Simulation summary

TiCr5 [C2/m], biaxial ε∥ = -0.8%, (010) plane | HSE06 (remark: without LO-TO splitting) | highest phonon wavenumber at q = 0 (without LO–TO splitting): 381 1/cm
CsCl-type CoSi [Pm-3m], +2.25% shear strain between [001] and [110] | OFR2 | DOS near EF (about ±0.2 eV): 0.784 states/eV per atom | average Fermi velocity: 2.395 10⁵ m/s | spin polarization near the Fermi level: -67.17 % | largest single-site spin moment (m_max): 0.703 μB | E(ε) − E(0): 1.587 meV per atom | shear stress: 2.101 GPa
Ag2CdSiSe4 [I-42m], uniaxial strain ∥ [001]: +1% | SevenNet-l3i5+D3(BJ) (machine-learned potential) | minimum optical phonon frequency ω_min at the Γ point (imaginary modes negative): 20.05 1/cm
PtVTe3S [P3m1] | rVV10 | DOS near EF (about ±0.2 eV): 0.598 states/eV per atom | spin polarization near the Fermi level: 53.38 % | shear modulus (VRH average): 18.22 GPa | polycrystalline Young's modulus (Hill): 48.18 GPa | C11: 95.38 GPa | C12: 43.87 GPa
Cd3MgSe3Te [P3m1] | HSE06 | theoretical band gap Eg: 1.59 eV
BeZn4Te5 [R3m] | PBEsol (remark: without LO-TO splitting) | highest phonon wavenumber at q = 0 (without LO–TO splitting): 468 1/cm
Mg2Pt3As [R-3m] | PBEsol | C33: 283.5 GPa | C44: 39.05 GPa | polycrystalline Poisson's ratio ν (Hill average): 0.325 | polycrystalline longitudinal sound velocity: 4.468 km/s | transverse elastic wave velocity in the polycrystal: 2.275 km/s | θD from the mean sound velocity: 297.5 K
SnSiO3 [R-3] | PET-OMat-S (machine-learned potential) (remark: without LO-TO splitting) | highest phonon wavenumber at q = 0 (without LO–TO splitting): 757 1/cm
Ti [P6/mmm], +1.2% uniaxial strain along [1-100] | spline MEAM (force field) | E(ε) − E(0): 0.914 meV per atom | applied uniaxial stress (σ > 0 for tension): 1.393 GPa
PbSiTeO6 [P312] | MGGAC | mh* (harmonic average over directions): 0.650 m_0
TiAuZnSi [Pmmm] | PET-OMAD-S (machine-learned potential) | bulk modulus K: 134 GPa
Na2Ga2SeTe3 [C2] | HSE06 | theoretical band gap Eg: 2.41 eV
HfTa2W3C6 [P4mm] | HSE03+SOC | theoretical band gap Eg: 0.00 eV
SrNiSnN [P4/nmm] | PBEsol | minimum optical phonon frequency ω_min at the Γ point (imaginary modes negative): 64.09 1/cm | phonon-limited basal-plane resistivity at 300 K: 30.96 μΩ cm | phonon-induced electrical resistivity in the c direction at 300 K: 97.73 μΩ cm | electron-phonon interaction constant lambda: 0.347 | conduction-electron mean free path at 300 K: 7.806 nm
Hf5BN4 [I4/m] | HSE06 | theoretical band gap Eg: 0.00 eV
BaCuBSe3 [C2/m], at 4 GPa | HSE06 | V/N: 22.5 A^3/atom
Zn2SSe [R3m] | HSE06 | theoretical smallest valence-to-conduction band gap at the same k-point: 2.635 eV
In2Al5Sb7 [R3m] | PBEsol | theoretical smallest valence-to-conduction band gap at the same k-point: 0.568 eV
Ga5Sb3Se3 [Pmm2] | PBEsol | V/N: 27.7 A^3/atom
YZn3Cu2 [Cmmm] | PET-OMat-S (machine-learned potential) | bulk modulus K: 88 GPa
LuSc3S4F4 [I4mm], biaxial ε∥ = +1.5%, (110) plane | HSE06 | V/N: 14.4 A^3/atom
Cd4Hg3S6Se [R3m], at 2 GPa | Stillinger-Weber (force field) | V/N: 24.6 A^3/atom
SrCaNb2B8 [Immm] | r2SCAN+SOC | V/N: 10.8 A^3/atom
Ca2Zn3Se5 [R3m] | LDA | mh* (harmonic average over directions): 0.429 m_0